First-principles data

Formula	System	Theory	Remark	Result
SiO$_{2}$(101) surface (α-cristobalite) bearing 4.9 OH/nm² as single silanols	reaction O-Ni(iPr-amd)* + H2 → O-NiH* + HiPr-amd (co-reactant's ligand exchange; following O-H* + Ni(iPr-amd)2 → O-Ni(iPr-amd)* + HiPr-amd; the grafted Ni is bonded to one O and one OH of the surface; iPr-amd = N,N'-diisopropylacetamidinato), 1.63 nm² surface cell	HSE06-D3(BJ)//r2SCAN+rVV10	not checked against measurements; the reference surface isn't in its lowest form; the reference surface relaxed to a lower form; the surface has already gained unpaired spins	adsorption energy of the reactant before it reacts (negative values mean binding) -0.39 eV
hydrogen-passivated Si(100)-2×1 surface with one hydrogen atom on each dimer atom	etch step (*Si)2(*SiH)Si• + COF2(g) → (*Si)2(*SiH)SiF + COF(g) (the dangling bond taking F from COF2), 1.18 nm² surface cell	HSE06-D3(BJ)//r2SCAN+rVV10	not checked against measurements	ΔE$_{ads}$ prior to reaction (< 0 when bound) -0.22 eV; relative energy of the separated products (separated reactants = 0) -0.36 eV; adsorbed product complex energy with respect to the isolated reactants -0.56 eV; energy required to desorb the volatile reaction product 0.20 eV
otherwise hydrogen-terminated Ge(001) 2x1 surface	reaction Ge2H6(g) → GeH3* + GeH3* (dissociative adsorption; GeH3 goes to the Ge atom and GeH3 to the Sn atom) at neighbouring atoms of two dimers in one row (bare Ge and bare Sn), 2.56 nm² surface cell	RPBE//r2SCAN+rVV10	not checked against measurements	adsorption energy of the reactant before it reacts (negative values mean binding) 0.16 eV; reaction energy relative to the separated reactants -1.11 eV
Ge(111):H (1 H per top Ge)	etch step (*Ge)GeH2F + HF(g) → *GeH + GeH2F2(g) (HF breaking the last Ge-Ge back bond), 1.25 nm² surface cell	HSE06-D3(BJ)//r2SCAN+rVV10 with a ωB97M-V cluster correction	not checked against measurements	ΔE$_{ads}$ prior to reaction (< 0 when bound) -0.37 eV; relative energy of the separated products (separated reactants = 0) 0.00 eV; adsorbed product complex energy with respect to the isolated reactants -0.16 eV; energy required to desorb the volatile reaction product 0.15 eV
SnF4(001)	ligand transfer F* + BCl3 → Cl* + BFCl2, which hands Cl to a top Sn atom (originally bonded to 6 F; already with 1 Cl in place of as many F), 1.65 nm² cell	RPBE//r2SCAN+rVV10	not checked against measurements	ΔE$_{ads}$ before reaction (negative if bound) 0.24 eV; final-state energy before desorption, relative to the separated reactants 0.82 eV; energy of reaction from isolated reactants to desorbed products, with the surface in its most stable structure found 0.14 eV
hydroxylated α-Al2O3(0001), with 15.3 bridging OH per nm²	reaction O-SiMe3* + WF6 → O-WF5* + SiMe3F (inhibitor's displacement; following O-H* + SiMe3(NMe2) → O-SiMe3* + HNMe2; the grafted Si is bonded to one O of the surface), 1.37 nm² cell	rev-vdW-DF2//r2SCAN+rVV10	not checked against measurements	adsorption energy of the reactant before it reacts (negative values mean binding) -0.33 eV; reaction energy for the lowest-energy site found, between separated reactants and separated products -0.99 eV
β-Si$_{3}$N$_{4}$(0001) slab with 6.0 NH$_{2}$ and 6.0 NH surface sites per nm²	reaction N-SiH2(NMe2)* + NH3 → N-SiH2(NH2)* + HNMe2 (co-reactant's ligand exchange; following N-H* + SiH2(NMe2)2 → N-SiH2(NMe2)* + HNMe2; the grafted Si is bonded to one NH of the surface), 1.50 nm² supercell	rev-vdW-DF2//r2SCAN+rVV10	not checked against measurements	ΔE$_{ads}$ of the pre-reaction complex (negative when bound) -0.27 eV; ΔE from infinitely separated reactants to infinitely separated products 0.13 eV; reaction energy ΔE from non-interacting reactants to adsorbed products, desorption not included -0.08 eV; energy cost of releasing the product molecule from the surface into the gas phase 0.21 eV
clean (001) facet of m-WO$_{3}$	ligand transfer O* + CCl4 → O-CCl3* + Cl*, which hands Cl to a top W atom (originally bonded to 5 O), 1.08 nm² surface cell	r2SCAN+rVV10	not checked against measurements	ΔE$_{ads}$ before reaction (negative if bound) -0.57 eV; reaction energy from the separated reactants to the product -0.90 eV; ΔE$_{rxn}$ (separated reactants → product, most favourable site found) -1.08 eV
OH/H-terminated Si$_{0.5}$Ge$_{0.5}$(100), OH on the dimer Si and H on the dimer Ge, alternating sides along the row	reaction O-H* + TiCl4 → O-TiCl3* + HCl (first ligand exchange), 1.22 nm² surface cell	HSE06-D3(BJ)//r2SCAN+rVV10 with a ωB97M-V cluster correction	not checked against measurements; one random arrangement of the alloy	adsorption energy of the reactant before it reacts (negative values mean binding) -1.02 eV; reaction energy after desorption of the gaseous product, relative to the separated reactants -0.67 eV; product-complex energy relative to the separated reactants (products adsorbed, not yet desorbed) -0.89 eV; E$_{des}$ (product) 0.22 eV
LiF(100)	ligand transfer F* + BFCl2 → Cl* + BF2Cl, which hands Cl to a top Li atom (originally bonded to 5 F), 1.18 nm² cell	HSE06-D3(BJ)//r2SCAN+rVV10	not checked against measurements	ΔE$_{ads}$ before reaction (negative if bound) -1.08 eV; ΔE$_{r}$ from isolated reactants to desorbed products -0.49 eV; final-state energy before desorption, relative to the separated reactants -0.84 eV; reaction energy of the product desorption step 0.35 eV